Computed values

According to r2SCAN, Sr2CaZn2 (P4/mbm) has an imaginary dielectric function ε_2 (interband only) at 0.5 eV of 70, an imaginary dielectric function ε_2 (interband only) at 0.75 eV of 46, an imaginary dielectric function ε_2 (interband only) at 1 eV of 33, an imaginary dielectric function ε_2 (interband only) at 1.25 eV of 22, an imaginary dielectric function ε_2 (interband only) at 1.5 eV of 12 and an imaginary dielectric function ε_2 (interband only) at 2 eV of 5.9.
At the r2SCAN+rVV10 level, Ge2TeSe (Pm) shows an imaginary dielectric function ε_2 (interband only) at 3 eV of 16 and an imaginary dielectric function ε_2 (interband only) at 5 eV of 6.3.
At the r2SCAN level, Pd3Au4Zn (C2/m) shows an imaginary dielectric function ε_2 (interband only) at 3 eV of 8.9 and an imaginary dielectric function ε_2 (interband only) at 5 eV of 5.3.
At the r2SCAN level, La3CuGa3Ge2 (P-62m) shows an imaginary dielectric function ε_2 (interband only) at 0.5 eV of 24, an imaginary dielectric function ε_2 (interband only) at 0.75 eV of 31, an imaginary dielectric function ε_2 (interband only) at 1 eV of 50, an imaginary dielectric function ε_2 (interband only) at 1.25 eV of 36, an imaginary dielectric function ε_2 (interband only) at 1.5 eV of 27 and an imaginary dielectric function ε_2 (interband only) at 2 eV of 35.